formula  symmetry  system  functional  remark  result
CH3O adsorbed on Ru(0001) precovered with 5.9 CH3 per nm²  -  1.02 nm² cell  rev-vdW-DF2  -  net Bader charge on the adsorbate -0.53 e; work function change on adsorption 0.10 eV; highest harmonic wavenumber of the adsorbate 2962 cm-1
bare (001) surface of C54-TiSi2  -  surface Ti atom (bonded to H and 8 Si; 0.1 Å below the adsorbate-free surface's top heavy atom) beside reacted AlHMe2 (split into C2H6Al (on Si and Ti) and H (on Si and Ti)), adsorbed at a surface density of 0.64 × 10¹⁴ per cm²  RPBE ΔSCF on r²SCAN+rVV10 geometries  its lab check passed, but had no case like this; the thin slab distorts; the surface is metastable, as it has a lower form; other products may be lower  core-level Ti 2p3/2 binding-energy shift (relative to the substrate's own line) 0.32 eV
indium phosphide InP  #216  Al_In at the P core of the 30° Shockley partial dislocation, Burgers vector 1/6⟨112⟩, line along ⟨110⟩, glide plane (111), core structure: glide set, with its core atoms paired along the line, one defect per 16.7 Å of line  r2SCAN  this method missed its lab check in Si  binding energy to the dislocation (positive if they attract, charge 0) 0.15 eV
bare Mo(110) surface  -  band of the rock of CH3 bonded to three Mo (the higher in wavenumber of 2 such; one mode per cell) at the reacting site after the step NMe2* → NMe* + CH3* (earlier: NMe2 is adsorbed alone), simulation cell of 1.1 nm²  PBEsol  not checked against measurements; the product may have lower forms  infrared intensity (per cell, field normal to the surface) 0.0 km/mol
HfF4(100) surface  -  reaction Hf* + N2H4(g) → Hf(N2H4)* at a top Hf atom (originally bonded to 6 F), cell area 1.52 nm²  RPBE//r²SCAN+rVV10  not checked against measurements  reaction energy of the ligand's uptake -0.68 eV
bilayer MgBr2 in antiparallel alignment as it slides from the AbC AcB to the AbC BaC configuration  -  site letters run upward through the stack, cations lowercase and anions uppercase  r²SCAN+rVV10  -  lattice constant (fixed at the lone layer's) 3.821 Å
amorphous In-Ga-Zn-O (In:Ga:Zn = 3:2:1)  -  O atom (bonded to 3 In and 1 Ga; 2.99 Å from the defect) at interstitial H (charge -1; as H on metal; nearest metals In at 1.8 Å, In at 1.9 Å, Ga at 2.9 Å, Ga at 3.0 Å and Ga at 3.1 Å)  LAK on r²SCAN geometries  such values missed their lab check; a learned potential made the glass; usually not the lowest form at this charge; includes a lasting rearrangement of the glass  quadrupole coupling C_Q of ¹⁷O -1.83 MHz
an As dangling bond (backed by one Al, one Ga and one In) near the interface of Al2O3 on As-terminated In0.5Ga0.5As(001)  -  1.1 Å into the In0.5Ga0.5As from interface 1, the upper As-terminated (001) face of In0.5Ga0.5As against Al2O3, total charge 0, reaction: among the atoms of As-H + HF, a step that breaks As-H, Al-O and F-H and forms As-As, O-Al, O-Al, Al-O, Al-O and H-H  HISS  one path at one site in one model; an end point may not be fully relaxed; may include a change elsewhere in the stack; not checked against measurements  energy of the initial state relative to the neutral passivated site alone and HF in the gas 0.38 eV; energy of the final state relative to the neutral passivated site alone and HF in the gas -1.10 eV